First-principles data

1. Si in Ia-3, W substituting for Si, 1 in 64: r2SCAN meta-GGA (remark: doubtful: the moment doesn't fit the electron count, so bands are partly filled on this k-mesh) net spin moment of the cell 1.787 μB, largest spin moment on one atom 1.044 μB
2. VRu2Si in P4/mmm, substitutional Ta on the vanadium site (Ta(V)), substituted fraction x = 1/8: HSE06 hybrid DFT (remark: doubtful) net spin moment of the cell 7.971 μB
3. zinc-blende MgSe in F-43m, Pt substituting for Mg, 1 in 27: r2SCAN+rVV10 net spin moment of the cell 2 μB, largest spin moment on one atom 0.916 μB
4. WGeAs in C2/m, neutral Ge vacancy (V(Ge)), 36 atoms/cell: r2SCAN meta-GGA (remark: doubtful: the moment doesn't fit the electron count, so bands are partly filled on this k-mesh) net spin moment of the cell 1.124 μB, largest spin moment on one atom 0.431 μB
5. M-type gadolinium orthotantalate, substitutional Hf on the Gd site (Hf(Gd)), substituted fraction x = 1/4: TASK net spin moment of the cell 22 μB, largest spin moment on one atom 6.751 μB
6. titanium orthosilicate in F-43m, neutral Si vacancy (V(Si)), 24 atoms/cell: WC net spin moment of the cell 4 μB, largest spin moment on one atom 0.838 μB
7. InN in F-43m, Ag substituting for In, 1 in 16: BLYP net spin moment of the cell 2.072 μB, largest spin moment on one atom 0.369 μB
8. ordered BaZr0.5Ti0.5O3 in P4mm, neutral O vacancy (V(O)) (next to 1 Ti and 1 Zr), 30 atoms/cell: DFT (PBEsol) (remark: doubtful: it relaxed to a cell whose proportions differ from the given one's by over 8%) net spin moment of the cell 1.556 μB, largest spin moment on one atom 0.182 μB
9. Ba3W2O9 in R-3c, substitutional Ce on the W site (Ce(W)), substituted fraction x = 1/4: r2SCAN meta-GGA net spin moment of the cell 2 μB, largest spin moment on one atom 0.395 μB
10. ZrNb3O6 in R-3, substitutional Ti on the Nb site (Ti(Nb)), substituted fraction x = 1/12: r2SCAN+D3(BJ)-ATM net spin moment of the cell 1 μB, largest spin moment on one atom 0.272 μB
11. thortveitite-type indium digermanate, substitutional Mo on the In site (Mo(In)), substituted fraction x = 1/6: DFT (PBEsol) net spin moment of the cell 2.926 μB, largest spin moment on one atom 1.666 μB
12. CsLi2BiBr6 in R-3, substitutional Pd on the Li site (Pd(Li)), substituted fraction x = 1/6: DFT (PBEsol) net spin moment of the cell 1 μB, largest spin moment on one atom 0.612 μB
13. Ba6Ni5O15 in R32, As substituting for Ni (site 2 of 3), 1 in 5: r2SCAN+rVV10 net spin moment of the cell 3 μB, largest spin moment on one atom 1.608 μB
14. C2A in Fmmm, substitutional Zn on the Al site (Zn(Al)) (4-fold site), substituted fraction x = 1/8: r2SCAN meta-GGA (remark: doubtful: the moment doesn't fit the electron count, so bands are partly filled on this k-mesh) net spin moment of the cell 0.778 μB, largest spin moment on one atom 0.090 μB
15. calcium titanate-type magnesium aluminium oxide, substitutional Ag on the Mg site (Ag(Mg)), substituted fraction x = 1/10: MS1 net spin moment of the cell 1 μB, largest spin moment on one atom 0.466 μB
16. SnSi7C8 in Fmm2, In substituting for Si (site 1 of 3), 1 in 14: r2SCAN meta-GGA (remark: doubtful) net spin moment of the cell 0.278 μB, largest spin moment on one atom 0.054 μB